DFT results

Within r²SCAN+rVV10, MgZnSnSe4 [I-4] (at 300 K) is found to have a lattice thermal conductivity of 4.9 W/(m K), an isotopically pure lattice thermal conductivity of 5.1 W/(m K), a lattice thermal conductivity in 100 nm grains of 2.7 W/(m K), a lattice thermal diffusivity of 3.3 mm²/s, an isochoric heat capacity of 1.48 MJ/(m³ K) and a heat capacity weighted anharmonic linewidth percent of frequency of 1.1.
tetragonal CaSnO2S [#99] (temperature: 600 K) was studied in r²SCAN, where its lattice thermal conductivity equals 6.4 W/(m K), its isotopically pure lattice thermal conductivity equals 6.5 W/(m K), its lattice thermal conductivity in 100 nm grains equals 4.7 W/(m K), its lattice thermal diffusivity equals 2.8 mm²/s, its isochoric heat capacity equals 2.30 MJ/(m³ K) and its heat capacity weighted anharmonic linewidth percent of frequency equals 3.3.
gamma-nickel orthosilicate (temperature: 300 K) was studied in r²SCAN+U, where its lattice thermal conductivity equals 28 W/(m K), its isotopically pure lattice thermal conductivity equals 29 W/(m K), its lattice thermal conductivity in 100 nm grains equals 13 W/(m K), its lattice thermal diffusivity equals 9.2 mm²/s, its isochoric heat capacity equals 3.08 MJ/(m³ K) and its heat capacity weighted anharmonic linewidth percent of frequency equals 0.97.
Within r²SCAN, tetragonal PrZnSbO [#129] (temperature: 600 K) is found to have a lattice thermal conductivity (a) of 2.1 W/(m K), a lattice thermal conductivity (b) of 2.1 W/(m K) and a lattice thermal conductivity (c) of 0.87 W/(m K).
Within r²SCAN, ScGeSbO6 [P42nm] (at 300 K) is found to have a lattice thermal conductivity (a) of 19 W/(m K), a lattice thermal conductivity (b) of 19 W/(m K) and a lattice thermal conductivity (c) of 22 W/(m K).
Within r²SCAN+rVV10, tetragonal Mg2CdZn2Te5 [#119] (temperature: 300 K) is found to have a lattice thermal conductivity of 5.6 W/(m K), an isotopically pure lattice thermal conductivity of 5.8 W/(m K), a lattice thermal conductivity in 100 nm grains of 3.0 W/(m K), a lattice thermal diffusivity of 4.5 mm²/s, an isochoric heat capacity of 1.26 MJ/(m³ K) and a heat capacity weighted anharmonic linewidth percent of frequency of 1.2.
Within r²SCAN+U, triclinic AgCo2F6 [#2] (temperature: 300 K) is found to have a lattice thermal conductivity of 3.2 W/(m K), an isotopically pure lattice thermal conductivity of 3.2 W/(m K), a lattice thermal conductivity in 100 nm grains of 2.8 W/(m K), a lattice thermal diffusivity of 1.1 mm²/s, an isochoric heat capacity of 2.85 MJ/(m³ K) and a heat capacity weighted anharmonic linewidth percent of frequency of 3.5.
triclinic MgAl2VO6 [#1] (temperature: 300 K) was studied in r²SCAN+U, where its lattice thermal conductivity (a) equals 14 W/(m K), its lattice thermal conductivity (b) equals 12 W/(m K) and its lattice thermal conductivity (c) equals 13 W/(m K).
hexagonal ZnMoN2 [#194] (temperature: 300 K) was studied in r²SCAN, where its lattice thermal conductivity equals 15 W/(m K), its isotopically pure lattice thermal conductivity equals 16 W/(m K), its lattice thermal conductivity in 100 nm grains equals 12 W/(m K), its lattice thermal diffusivity equals 4.6 mm²/s, its isochoric heat capacity equals 3.17 MJ/(m³ K) and its heat capacity weighted anharmonic linewidth percent of frequency equals 1.3.
Within r²SCAN+rVV10, tetragonal In2TeSe4 [#87] (temperature: 300 K) is found to have a lattice thermal conductivity (a) of 2.9 W/(m K), a lattice thermal conductivity (b) of 2.9 W/(m K) and a lattice thermal conductivity (c) of 4.0 W/(m K).
Within r²SCAN, monoclinic GaRuO4 [#14] (temperature: 600 K) is found to have a lattice thermal conductivity (a) of 7.8 W/(m K), a lattice thermal conductivity (b) of 6.9 W/(m K) and a lattice thermal conductivity (c) of 7.8 W/(m K).
trigonal EuFeTeO6 [#163] (temperature: 600 K) was studied in r²SCAN+U, where its lattice thermal conductivity (a) equals 3.1 W/(m K), its lattice thermal conductivity (b) equals 3.1 W/(m K) and its lattice thermal conductivity (c) equals 2.9 W/(m K).